(0001) trigonal Cu2Ni surface (No. 164), thickness t = 12.2 Å by PBEsol+DMFT → largest screened d-shell local moment in the paramagnetic phase 0.220 μB, maximum instantaneous local moment of a d shell 0.990 μB, quasiparticle mass enhancement factor m*/m_b 1.759
tetragonal Al4PtCo3 (No. 123), substitutional Ni on the Co site (site 3 of 3), 1 of 12 replaced by r2SCAN+SOC → average DOS within approximately ±0.4 eV of the Fermi level 0.475 states/eV per atom
rhombohedral CuScOS (No. 166) by PBEsol → Debye temperature from elastic constants 485.3 K
rhombohedral Pd3TeS2 (No. 155) by PBEsol → ΔE_f -0.26 eV/atom
Ca4PbTe5 (I4/mmm) by LDA (remark: doubtful: it includes the strain energy of another functional's geometry) → ΔE_f -1.47 eV/atom
monoclinic WSc6Si7 (No. 15), distant pair by r²SCAN (remark: doubtful: the average over energy may be far from the value at the Fermi level itself, and can even change the other way) → average DOS within approximately ±0.4 eV of the Fermi level 0.463 states/eV per atom
orthorhombic Nb5Ge3 (No. 69), substitutional Ir on the Ge site (10-fold site), 1 of 12 replaced by PBEsol → average DOS within approximately ±0.4 eV of the Fermi level 0.478 states/eV per atom
tetragonal Cr8NbTa3 (No. 115) by r²SCAN → ΔE_f 0.09 eV/atom
Cd2Hg2SSe3 (P3m1), (11-20) surface, 10.7 Å film by MS-PBEl (remark: doubtful: it includes the strain energy of another functional's geometry) → surface energy per unit area 0.12 J m-2
tetragonal HgCuAgSiS4 (No. 82), substitutional Se on the S site, 1 of 16 replaced by r²SCAN → substitution energy 0.32 eV
tetragonal Au2PtMg3 (No. 123) by r2SCAN-L (remark: doubtful: it includes the strain energy of another functional's geometry) → ΔE_f -0.65 eV/atom
CdI2-type silicon(IV) sulfide (No. 164), substitutional Se on the S site, 2.08% Se doping by GW (G0W0 from r2SCAN) (remark: doubtful: the k-mesh, or the interpolation on it, may be too coarse) → calculated largest energy gap near the Fermi level 2.616 eV, calculated gap between the highest occupied and lowest unoccupied levels 2.616 eV
Y2ScHf3Ir6 (Immm) by MACE-MPA-0 (machine-learned potential) (remark: doubtful: it relaxed to a cell whose proportions differ from the given one's by over 8%) → B_0 164 GPa
tetragonal Al3NiPt2 (No. 115), substitutional Ga on the Pt site, 1 of 8 replaced by r²SCAN → unit cell dimension a 4.094 Å, length of lattice vector c 5.914 Å, average distance from the dopant site to its 8 nearest neighbors 2.546 Å, relative change in volume per atom 0.362 %
Hf2Sn2S3Se5 (P3m1), Br substituting for Se (site 3 of 5), 1 in 15 by r2SCAN+D3(BJ) (remark: doubtful: the moment doesn't fit the electron count, so bands are partly filled on this k-mesh) → total spin moment per cell 0.556 μB, maximum atom-resolved spin moment 0.084 μB
(10-11) rhombohedral Co4Rh surface (No. 166), thickness t = 8.8 Å by PBEsol → surface energy per unit area 2.72 J m-2
monoclinic Cu2RbCs3As2 (No. 6), substitutional Ba on the Rb site, 1 of 4 replaced by HSE06 → calculated gap between the highest occupied and lowest unoccupied levels 0.000 eV
Mg2C (Fm-3m), Pd substituting for Mg, 3.85% Pd by PBEsol+DMFT → largest screened d-shell local moment in the paramagnetic phase 0.038 μB, maximum instantaneous local moment of a d shell 0.490 μB
Pb4STeSe2 (P4/mmm) by r2SCANh (remark: doubtful: it includes the strain energy of another functional's geometry) → mixing energy relative to Pb4STe3 and Pb4SSe3 in the P4/mmm structure 8.001 meV atom⁻¹
(100) tetragonal BaLi2GeO4 surface (No. 121), thickness t = 8.1 Å by GW (G0W0 from r2SCAN) → calculated band gap E_g 5.49 eV
(100) monoclinic Co7V3 surface (No. 12), thickness t = 6.2 Å by EV93 (remark: doubtful) → average DOS within approximately ±0.2 eV of the Fermi level 0.714 states/eV per atom, spin polarization P close to the Fermi level -74.07 %, maximum atom-resolved spin moment 1.546 μB
trigonal Nb2ScB6 (No. 162), neutral Sc vacancy, supercell of 54 atoms by r2SCAN+SOC → average DOS within approximately ±0.4 eV of the Fermi level 0.185 states/eV per atom
tetragonal Mn2ZrB2 (No. 139) by HISS → average DOS within approximately ±0.2 eV of the Fermi level 0.324 states/eV per atom, spin polarization P close to the Fermi level 30.34 %, maximum atom-resolved spin moment 3.599 μB
(11-20) trigonal AlZnAu2Mg surface (No. 156), thickness t = 8.9 Å by HSE06 (remark: doubtful: it includes the strain energy of another functional's geometry) → surface energy per unit area 0.94 J m-2